Calculations on CuZn2GaTe4 [I-42m] with r2SCAN with spin-orbit coupling yield a r2SCAN valence-band split-off energy of 0.622 eV, a VBM spin splitting (r2SCAN) of 0.000 meV, a Rashba parameter at the VBM (r2SCAN) of 0.07 eV Å, a fraction of the valence-band-edge spin texture along a single axis (r2SCAN) of 50 % and an overall uniaxial spin fraction at the valence band maximum in r²SCAN of 50 %.
Calculations on LiSrAs [Pnma] with r2SCAN with spin-orbit coupling yield a r2SCAN valence-band split-off energy of 0.269 eV, a VBM spin splitting (r2SCAN) of 0.000 meV, a Rashba parameter at the VBM (r2SCAN) of 0.00 eV Å, a conduction-band-edge spin splitting calculated with r²SCAN of 0.000 meV and a Rashba parameter at the conduction band minimum (r2SCAN) of 0.00 eV Å.